## Mg2GeO4 (Fd-3m)
HSE06 results
calculated minimum direct energy gap: 5.28 eV
measured: Mg2GeO4 (spinel, Fd-3m): optical gap = 5.1 eV (film, spectroscopic ellipsometry)

## In3AsSe6 (P-1), neutral In vacancy
r2SCAN+rVV10 results
total magnetic moment change ΔM upon vacancy formation: 0.00 μB

## ordered AuGaTe<sub>0.5</sub>S<sub>1.5</sub> (001) surface (C2, #5)
r2SCAN results
surface energy γ: 0.1 J m⁻²

## Hf<sub>2</sub>NbIn (010) surface (Cmcm, #63)
r2SCAN+rVV10 results
E<sub>vac</sub> − E<sub>F</sub>: 4.7 eV

## ordered Mg<sub>0.5</sub>Hg<sub>0.25</sub>Cd<sub>0.25</sub>Te (I-42m, #121)
G0W0 with spin-orbit coupling results
calculated E<sub>g</sub>: 1.9 eV

## Zr4PtAl (I422), (310) surface
r2SCAN results
E<sub>vac</sub> − E<sub>F</sub>: 3.8 eV

## inverse perovskite Sc<sub>3</sub>InN (100) surface
r2SCAN results
H<sub>2</sub>O adsorption energy ΔE<sub>ads</sub> in the molecular state from r2SCAN: -0.80 eV

## Sr<sub>4</sub>Pd<sub>5</sub>Zn<sub>3</sub> (P-6m2, #187)
r2SCAN results
B<sub>0</sub>: 56 GPa

## ScGeO (100) surface (P4/nmm, #129)
r2SCAN results
surface energy γ: 1.1 J m⁻²

## BaErAl<sub>3</sub>SiO<sub>3</sub>N<sub>4</sub> (P6<sub>3</sub>mc, #186)
HSE06 results
remark: 4f levels left out
calculated E<sub>g</sub>: 3.9 eV

## SrTeO<sub>4</sub> (010) surface (Pbcn, #60)
r2SCAN+rVV10 results
remark: about 1.4 eV more on a face of like energy
electron affinity χ from a semilocal functional: 2.70 eV
ionization potential (semilocal DFT): 5.92 eV

## Ba3N (P63/mcm), (10-10) surface
r2SCAN+rVV10 results
surface energy γ: 0.3 J m⁻²

## Ta<sub>3</sub>W<sub>2</sub>Mo<sub>4</sub> (P-3m1, #164)
r2SCAN+rVV10 results
specific surface energy of the easiest face in its most favourable termination: 3.37 J m⁻²
work function of the most stable termination of the lowest-energy surface: 4.79 eV

## wurtz-stannite Li<sub>2</sub>CdGeO<sub>4</sub>
r2SCAN results
ρ: 4.70 g cm⁻³
decomposition energy (negative if stable): -23 meV/atom
E<sub>coh</sub>: 4.37 eV per atom

## Zr<sub>2</sub>CoCuSn<sub>2</sub> (100) surface (I-42d, #122)
r2SCAN results
remark: on (100), with the saddle 0.07 eV below the gas
energy barrier for dissociating gaseous CH<sub>4</sub> on the surface (r²SCAN): 0.00 eV

## Ti<sub>3</sub>N<sub>2</sub> (C2/m, #12)
r2SCAN results
shear elastic modulus: 106 GPa
E: 273 GPa